First-principles data

* gallium zinc oxide (amorphous, 1 Ga per 1 Zn), O atom (bonded to 1 Ga and 2 Zn; 3.52 Å from the defect) at an O vacancy (charge +2; the missing O was bonded to 1 Ga and 3 Zn; nearest metals Ga at 2.1 Å, Zn at 2.2 Å, Zn at 2.3 Å, Zn at 2.4 Å and Zn at 3.7 Å): DFT-r2SCAN (remark: such values missed their lab check; a learned potential made the glass) nuclear quadrupole coupling constant C_Q of ¹⁷O 5.53 MHz, EFG asymmetry parameter η 0.20
* amorphous indium gallium zinc oxide with an atomic ratio of In:Ga:Zn = 1:4:1, O atom (bonded to 1 In and 2 Ga; 3.64 Å from the defect) at interstitial H (charge -1; as a hydroxyl; nearest metals Ga at 2.3 Å, Zn at 2.6 Å, Ga at 2.6 Å, In at 2.8 Å and Zn at 2.9 Å): DFT-r2SCAN (remark: such values missed their lab check; a learned potential made the glass; metals trap two of the electrons, and in HSE06 such forms are almost never as stable as charge +1; includes a lasting rearrangement of the glass) nuclear quadrupole coupling constant C_Q of ¹⁷O 4.46 MHz, EFG asymmetry parameter η 0.36
* indium zinc oxide (amorphous, 5 In per 1 Zn), O atom (bonded to 2 In and 2 Zn; 3.74 Å from the defect) at interstitial H (charge -1; as a hydroxyl; nearest metals Zn at 2.5 Å, Zn at 2.6 Å, In at 2.7 Å, In at 2.7 Å and In at 2.8 Å): HSE06 on r2SCAN geometries (remark: such values missed their lab check; a learned potential made the glass; it may ionize in a larger cell; metals trap two of the electrons, and in HSE06 such forms are almost never as stable as charge +1) nuclear quadrupole coupling constant C_Q of ¹⁷O 1.41 MHz
* non-crystalline In2O3, O atom (bonded to 3 In; 2.94 Å from the defect) at interstitial H (charge -1; as H on metal; nearest metals In at 1.9 Å, In at 2.7 Å, In at 2.9 Å, In at 3.1 Å and In at 3.2 Å): DFT-r2SCAN (remark: such values missed their lab check; a learned potential made the glass; usually not the lowest form at this charge) nuclear quadrupole coupling constant C_Q of ¹⁷O 4.61 MHz, EFG asymmetry parameter η 0.53
* indium gallium oxide (amorphous, 3 In per 1 Ga), O atom (bonded to 3 In and 1 Ga; 2.19 Å from the defect) at interstitial H (charge -1; as a hydroxyl; nearest metals Ga at 2.4 Å, In at 2.6 Å, In at 2.7 Å, In at 2.8 Å and In at 2.9 Å): DFT-r2SCAN (remark: such values missed their lab check; a learned potential made the glass; metals trap two of the electrons, and in HSE06 such forms are almost never as stable as charge +1; includes a lasting rearrangement of the glass) nuclear quadrupole coupling constant C_Q of ¹⁷O -1.09 MHz, EFG asymmetry parameter η 0.76
* amorphous Ga-Zn oxide (Ga:Zn = 1:5), O atom (bonded to 4 Zn; 2.89 Å from the defect) at interstitial H (charge -1; as H on metal; nearest metals Zn at 1.6 Å, Ga at 2.6 Å, Zn at 2.7 Å, Zn at 3.0 Å and Ga at 3.0 Å): DFT-r2SCAN (remark: such values missed their lab check; a learned potential made the glass; usually not the lowest form at this charge; includes a lasting rearrangement of the glass) nuclear quadrupole coupling constant C_Q of ¹⁷O -1.63 MHz, EFG asymmetry parameter η 0.83
* gallium zinc oxide (amorphous, 5 Ga per 1 Zn), O atom (bonded to 3 Ga; 2.64 Å from the defect) at an O vacancy holding two H (charge +2; as one H on metal and a hydroxyl; the missing O was bonded to 3 Ga; nearest metals Ga at 1.6 Å, Ga at 2.6 Å, Ga at 3.0 Å, Ga at 3.3 Å and Ga at 3.3 Å): HSE06 on r2SCAN geometries (remark: such values missed their lab check; a learned potential made the glass; the sign means little, as η is near 1) nuclear quadrupole coupling constant C_Q of ¹⁷O 4.59 MHz
* non-crystalline Ga2O3, O atom (bonded to 3 Ga; 2.66 Å from the defect) at an O vacancy holding two H (charge 0; as two H on metals; the missing O was bonded to 3 Ga; nearest metals Ga at 1.7 Å, Ga at 2.1 Å, Ga at 2.9 Å, Ga at 3.2 Å and Ga at 3.5 Å): HSE06 on r2SCAN geometries (remark: such values missed their lab check; a learned potential made the glass) nuclear quadrupole coupling constant C_Q of ¹⁷O 6.44 MHz
* amorphous indium gallium zinc oxide with an atomic ratio of In:Ga:Zn = 1:2:1, O atom (bonded to 1 In, 1 Ga and 2 Zn; 3.84 Å from the defect) at interstitial H (charge +1; as a hydroxyl; nearest metals Ga at 2.5 Å, Ga at 2.5 Å, Zn at 2.9 Å, In at 3.0 Å and In at 3.9 Å): DFT-r2SCAN (remark: such values missed their lab check; a learned potential made the glass; the sign means little, as η is near 1) nuclear quadrupole coupling constant C_Q of ¹⁷O -3.47 MHz, EFG asymmetry parameter η 0.93
* amorphous indium gallium zinc oxide with an atomic ratio of In:Ga:Zn = 3:1:1, O atom (bonded to 3 In and 1 Ga; 3.55 Å from the defect) at interstitial H (charge +1; as a hydroxyl; nearest metals Zn at 2.3 Å, In at 2.6 Å, In at 2.6 Å, In at 2.6 Å and In at 3.0 Å): LAK on r2SCAN geometries (remark: such values missed their lab check; a learned potential made the glass; the structure isn't a minimum in HSE06; includes a lasting rearrangement of the glass; the sign means little, as η is near 1) nuclear quadrupole coupling constant C_Q of ¹⁷O 1.87 MHz
* indium zinc oxide (amorphous, 1 In per 1 Zn), O atom (bonded to 4 In; 3.23 Å from the defect) at interstitial H (charge -1; as a hydroxyl; nearest metals Zn at 2.5 Å, In at 2.6 Å, In at 2.8 Å, Zn at 2.8 Å and In at 3.5 Å): HSE06 on r2SCAN geometries (remark: such values missed their lab check; a learned potential made the glass; it may ionize in a larger cell; metals trap two of the electrons, and in HSE06 such forms are almost never as stable as charge +1; includes a lasting rearrangement of the glass) nuclear quadrupole coupling constant C_Q of ¹⁷O 3.14 MHz
* amorphous In-Zn oxide (In:Zn = 1:3), O atom (bonded to 4 Zn; 3.29 Å from the defect) at an O vacancy (charge 0; the missing O was bonded to 1 In and 3 Zn; nearest metals Zn at 1.5 Å, Zn at 1.5 Å, In at 2.1 Å, Zn at 2.5 Å and Zn at 3.0 Å): HSE06 on r2SCAN geometries (remark: such values missed their lab check; a learned potential made the glass; it may ionize in a larger cell) nuclear quadrupole coupling constant C_Q of ¹⁷O -2.30 MHz
* amorphous In-Zn oxide (In:Zn = 1:2), O atom (bonded to 4 Zn; 3.14 Å from the defect) at an O vacancy with one H 3.9 Å away (charge -1; as H on metal; the missing O was bonded to 1 In and 3 Zn; the metals nearest to the vacant site are In at 1.7 Å, Zn at 1.8 Å, In at 2.4 Å, In at 2.5 Å and Zn at 3.2 Å): DFT-r2SCAN (remark: such values missed their lab check; a learned potential made the glass; it may ionize in a larger cell; metals trap two of the electrons, and in HSE06 such forms are almost never as stable as charge +1; includes a lasting rearrangement of the glass) nuclear quadrupole coupling constant C_Q of ¹⁷O -1.55 MHz, EFG asymmetry parameter η 0.03
* amorphous indium gallium zinc oxide with an atomic ratio of In:Ga:Zn = 4:1:1, O atom (bonded to 4 In; 2.90 Å from the defect) at an O vacancy holding one H (charge +1; as H on metal; the missing O was bonded to 3 In and 1 Zn; nearest metals In at 2.2 Å, In at 2.3 Å, Zn at 2.5 Å, In at 2.6 Å and Ga at 3.3 Å): LAK on r2SCAN geometries (remark: such values missed their lab check; a learned potential made the glass) nuclear quadrupole coupling constant C_Q of ¹⁷O -1.51 MHz
* amorphous indium gallium zinc oxide with an atomic ratio of In:Ga:Zn = 1:1:4, O atom (bonded to 1 Ga and 3 Zn; 2.98 Å from the defect) at an O vacancy (charge +2; the missing O was bonded to 1 In and 3 Zn; nearest metals Zn at 1.8 Å, Zn at 2.0 Å, Zn at 2.2 Å, In at 2.4 Å and Ga at 3.5 Å): DFT-r2SCAN (remark: such values missed their lab check; a learned potential made the glass) nuclear quadrupole coupling constant C_Q of ¹⁷O -2.27 MHz, EFG asymmetry parameter η 0.69
* indium gallium oxide (amorphous, 2 In per 1 Ga), O atom (bonded to 1 In and 2 Ga; 2.92 Å from the defect) at an O vacancy (charge 0; the missing O was bonded to 2 In and 2 Ga; nearest metals Ga at 1.6 Å, Ga at 1.7 Å, In at 2.6 Å, In at 2.8 Å and Ga at 3.4 Å): DFT-r2SCAN (remark: such values missed their lab check; a learned potential made the glass; includes a lasting rearrangement of the glass; the sign means little, as η is near 1) nuclear quadrupole coupling constant C_Q of ¹⁷O 2.31 MHz, EFG asymmetry parameter η 0.91
* amorphous indium gallium zinc oxide with an atomic ratio of In:Ga:Zn = 10:1:1, O atom (bonded to 3 In; 3.03 Å from the defect) at an O vacancy holding one H (charge +1; as H on metal; the missing O was bonded to 4 In; nearest metals In at 2.0 Å, In at 2.5 Å, In at 2.6 Å, In at 3.4 Å and In at 4.2 Å): DFT-r2SCAN (remark: such values missed their lab check; a learned potential made the glass) nuclear quadrupole coupling constant C_Q of ¹⁷O 3.44 MHz, EFG asymmetry parameter η 0.78
* amorphous indium gallium zinc oxide with an atomic ratio of In:Ga:Zn = 1:3:2, O atom (bonded to 1 In and 2 Ga at 1.84 to 2.15 Å), quenched structure 6, no defects: DFT-r2SCAN (remark: such values missed their lab check; a learned potential made the glass) nuclear quadrupole coupling constant C_Q of ¹⁷O 5.44 MHz, EFG asymmetry parameter η 0.25
* indium zinc oxide (amorphous, 1 In per 5 Zn), O atom (bonded to 2 In and 2 Zn; 3.23 Å from the defect) at interstitial H (charge -1; as a hydroxyl; nearest metals Zn at 2.0 Å, Zn at 2.3 Å, Zn at 2.5 Å, Zn at 2.5 Å and Zn at 2.8 Å): DFT-r2SCAN (remark: such values missed their lab check; a learned potential made the glass; it may ionize in a larger cell; metals trap two of the electrons, and in HSE06 such forms are almost never as stable as charge +1) nuclear quadrupole coupling constant C_Q of ¹⁷O 2.38 MHz, EFG asymmetry parameter η 0.36
* amorphous In-Ga-Zn oxide (In:Ga:Zn = 2:1:3), O atom (bonded to 2 In and 2 Zn at 1.92 to 2.28 Å), defect-free, quenched sample 5: DFT-r2SCAN (remark: such values missed their lab check; a learned potential made the glass) nuclear quadrupole coupling constant C_Q of ¹⁷O 2.17 MHz, EFG asymmetry parameter η 0.69
* indium gallium oxide (amorphous, 1 In per 5 Ga), O atom (bonded to 3 Ga at 1.87 to 1.98 Å), quenched structure 5, no defects: DFT-r2SCAN (remark: such values missed their lab check; a learned potential made the glass) nuclear quadrupole coupling constant C_Q of ¹⁷O 6.64 MHz, EFG asymmetry parameter η 0.26
* amorphous indium gallium zinc oxide with an atomic ratio of In:Ga:Zn = 3:2:1, O atom (bonded to 1 In and 2 Ga at 1.81 to 2.27 Å), quenched structure 6, no defects: HSE06 on r2SCAN geometries (remark: such values missed their lab check; a learned potential made the glass) nuclear quadrupole coupling constant C_Q of ¹⁷O 4.90 MHz
* amorphous Ga-Zn oxide (Ga:Zn = 2:1), O atom (bonded to 2 Ga and 1 Zn; 3.32 Å from the defect) at interstitial H (charge -1; as H on metal; nearest metals Ga at 1.6 Å, Ga at 2.5 Å, Zn at 2.6 Å, Ga at 2.9 Å and Ga at 3.1 Å): LAK on r2SCAN geometries (remark: such values missed their lab check; a learned potential made the glass; usually not the lowest form at this charge) nuclear quadrupole coupling constant C_Q of ¹⁷O 5.22 MHz
* amorphous indium gallium zinc oxide with an atomic ratio of In:Ga:Zn = 1:3:6, O atom (bonded to 1 Ga and 2 Zn; to 1 In, 1 Ga and 1 Zn without the defect; 2.59 Å from the defect) at an O vacancy (charge +2; the missing O was bonded to 1 In and 3 Zn; nearest metals Zn at 2.0 Å, Zn at 2.0 Å, In at 2.4 Å, Zn at 2.5 Å and Zn at 2.9 Å): DFT-r2SCAN (remark: such values missed their lab check; a learned potential made the glass) nuclear quadrupole coupling constant C_Q of ¹⁷O 3.93 MHz, EFG asymmetry parameter η 0.33
* melt-quenched amorphous InGaZnO4 (quench rate 3 K/ps), O atom (bonded to 1 In, 1 Ga and 1 Zn; 3.53 Å from the defect) at interstitial H (charge -1; as a hydroxyl; nearest metals Ga at 2.4 Å, Zn at 2.4 Å, In at 2.5 Å, In at 2.8 Å and Ga at 3.3 Å): DFT-r2SCAN (remark: such values missed their lab check; a learned potential made the glass; it may ionize in a larger cell; metals trap two of the electrons, and in HSE06 such forms are almost never as stable as charge +1; includes a lasting rearrangement of the glass) nuclear quadrupole coupling constant C_Q of ¹⁷O 3.57 MHz, EFG asymmetry parameter η 0.54
* amorphous indium gallium zinc oxide with an atomic ratio of In:Ga:Zn = 2:3:1, O atom (bonded to 1 In and 2 Ga; 2.55 Å from the defect) at interstitial H (charge -1; as a hydroxyl; nearest metals Ga at 2.1 Å, Ga at 2.3 Å, In at 2.4 Å, Zn at 2.7 Å and Zn at 3.2 Å): LAK on r2SCAN geometries (remark: such values missed their lab check; a learned potential made the glass; the structure isn't a minimum in HSE06; metals trap two of the electrons, and in HSE06 such forms are almost never as stable as charge +1) nuclear quadrupole coupling constant C_Q of ¹⁷O 5.73 MHz
* indium zinc oxide (amorphous, 2 In per 1 Zn), O atom (bonded to 3 In and 1 Zn; 2.73 Å from the defect) at an O vacancy holding one H (charge -1; as H on metal; the missing O was bonded to 3 In; nearest metals In at 1.9 Å, In at 2.0 Å, In at 2.7 Å, Zn at 3.0 Å and Zn at 3.1 Å): DFT-r2SCAN (remark: such values missed their lab check; a learned potential made the glass; it may ionize in a larger cell; metals trap two of the electrons, and in HSE06 such forms are almost never as stable as charge +1) nuclear quadrupole coupling constant C_Q of ¹⁷O 4.40 MHz, EFG asymmetry parameter η 0.30
* amorphous indium gallium zinc oxide with an atomic ratio of In:Ga:Zn = 1:1:2, O atom (bonded to 2 Ga and 1 Zn; 3.30 Å from the defect) at an O vacancy (charge +2; the missing O was bonded to 2 In and 1 Ga; nearest metals In at 2.3 Å, In at 2.3 Å, Ga at 3.2 Å, Ga at 3.3 Å and Ga at 3.3 Å): HSE06 on r2SCAN geometries (remark: such values missed their lab check; a learned potential made the glass; includes a lasting rearrangement of the glass) nuclear quadrupole coupling constant C_Q of ¹⁷O 5.90 MHz
* amorphous In-Ga-Zn oxide (In:Ga:Zn = 2:1:1), O atom (bonded to 3 In and 1 Ga at 1.98 to 2.32 Å), defect-free, quenched sample 8: HSE06 on r2SCAN geometries (remark: such values missed their lab check; a learned potential made the glass) nuclear quadrupole coupling constant C_Q of ¹⁷O 2.19 MHz
* amorphous indium gallium zinc oxide with an atomic ratio of In:Ga:Zn = 2:1:2, O atom (bonded to 3 In and 1 Zn; 3.72 Å from the defect) at an O vacancy holding one H (charge +1; as H on metal; the missing O was bonded to 3 In and 1 Zn; nearest metals In at 1.8 Å, Zn at 2.0 Å, In at 2.2 Å, Ga at 3.5 Å and Zn at 3.7 Å): DFT-r2SCAN (remark: such values missed their lab check; a learned potential made the glass; includes a lasting rearrangement of the glass; the sign means little, as η is near 1) nuclear quadrupole coupling constant C_Q of ¹⁷O -1.51 MHz, EFG asymmetry parameter η 0.97